First-principles data

HSE06 on r2SCAN geometries predicts that Zn_i at the 30° Ga-core Shockley partial in cubic GaAs [F-43m] (Burgers vector 1/6⟨112⟩, line along ⟨110⟩, glide plane (111), core structure: glide set, with its core atoms paired along the line, one defect per 16.0 Å of line) (remark: the same calculation in r2SCAN missed its lab check in Si; the core shifts or is rebuilt, so it depends on the defects' spacing; includes the potential of a charged line, which depends on the cell) has a defect–dislocation binding energy for q = +2, positive for attraction of 1.36 eV.
ωB97M-V//ωB97X-D3(BJ) gives gaseous PbF4 (name: lead tetrafluoride) a F-centred 2p character of the orbital holding the additional electron in the structurally relaxed anion of 50 %, a Pb-centred 6s character of the orbital holding the additional electron in the structurally relaxed anion of 47 % and a root-mean-square orbital radius r$_{rms}$ of the excess electron (relaxed anion) of 1.9 angstrom.
ωB97M-V//r2SCAN+rVV10 predicts that Si(OEt)4 adsorbed on bare bixbyite In2O3(111) (0.56 intact molecules per nm²) (remark: not checked against measurements) has a ΔE$_{ads}$ (negative means binding) of -2.42 eV.
PBEsol on r2SCAN+rVV10 geometries predicts that an unsupported (10-10) slab of corundum-type α-Al$_{2}$O$_{3}$ (space group R-3c) containing 13 cation layers (Miller indices referred to a 4.8 × 4.8 × 13.0 Å cell, clean surface) (remark: not checked against measurements) has an E$_{surf}$ (mean of both faces) of 2.29 J m⁻², an energy relative to the bulk α (corundum, R-3c) phase of 339.0 meV per cation and a magnitude of the vacuum-level step across the film of 0.00 eV.
optB88-vdW//rev-vdW-DF2 gives *SiHCl → *SiH + *Cl over Co(0001) (remark: the same calculation in rev-vdW-DF2 missed its lab check) an E$_{a}$ from the adsorbed reactant of 0.08 eV.
ωB97X-D3(BJ) gives gaseous La(NH2)3⁺ (doublet, cation of: triamidolanthanum) a Hirshfeld charge of the lanthanum atom of 1.24 e, a lowest net charge (Hirshfeld) on an individual amido ligand of -0.21 e, a maximum Hirshfeld charge among the amido ligands of -0.01 e, a Hirshfeld spin population on the La atom of -0.02, an algebraically smallest sum of Hirshfeld atomic spin populations over one amido ligand of 0.00 and a highest net Hirshfeld spin carried by any one amido (NH2) ligand of 0.52.
r2SCAN ΔSCF on r2SCAN+rVV10 geometries gives an N atom (in a molecule with no bond to the surface; bonded to 2 C) of intact adsorbed imidazole on amorphous SiO$_{2}$ with 4.1 Si-CH$_{3}$ groups/nm² (coverage = 0.69/nm2) (remark: its lab check passed, but had no case like this; one small patch, and a learned potential made the glass) a binding energy E$_{b}$ of the nitrogen 1s level with respect to the vacuum level of the surface without adsorbates (calibrated to one measured line) of 403.03 eV.
r²SCAN predicts that the Σ37 (610)[001] symmetric tilt grain boundary in CsCl-type NiAl (remark: not checked against measurements) has an interfacial work of separation of 3.81 J m⁻².
CCSD(T)//ωB97X-D3(BJ) gives the NH$_{2}$⁻ + InCl(NH$_{2}$) fragmentation channel in DEA to gaseous InCl(NH$_{2}$)$_{2}$ (remark: not checked against measurements) an E$_{th}$ (thermochemical, 0 K) of 2.32 eV.
transition-state theory on HSE06-D3(BJ)//r2SCAN+rVV10 gives butanal adsorbed on dimerized Si(100)-(2×1) surface saturated with one H atom per dimer atom (in-plane cell area 1.18 nm², pressure of the gas 10 Pa) (remark: not checked against measurements) a lg θ$_{eq}$ for molecular adsorption at 250 °C, with no reactions considered of -9.1.
r2SCAN+rVV10 gives the reaction O-H* + Ru(chd)(CO)3 → O-Ru(CO)3(chd·H)* (Ru(chd)(CO)3 = tricarbonyl(1,3-cyclohexadiene)ruthenium) on Cu$_{2}$O(100) with 5.6 bridging OH per 100 Å² (model for the native oxide on copper) (surface cell area 1.43 nm²) a length of the new H-C bond in the product of 1.10 angstrom and a length of the new Ru-O bond in the product of 2.15 angstrom.
HISS predicts that near-interfacial V_O defect containing 2 added F atoms, a-HfO$_{2}$ on a-In$_{3}$GaZn$_{2}$O$_{8}$ (0.5 angstroms inside the In$_{3}$GaZn$_{2}$O$_{8}$ (amorphous) from interface 2) (remark: one site in one model; the defect moves or rebonds away from this site; a lower structure may be missing; not checked against measurements) has a ΔE$_{pass}$ relative to F$_{2}$ molecules, E$_{F}$ at mid-gap of a-In$_{3}$GaZn$_{2}$O$_{8}$ (negative = exothermic) of -5.01 eV and an energy change on passivating with 2 HF and liberating H$_{2}$ (negative if exothermic), E$_{F}$ at mid-gap of amorphous In$_{3}$GaZn$_{2}$O$_{8}$ of 1.07 eV.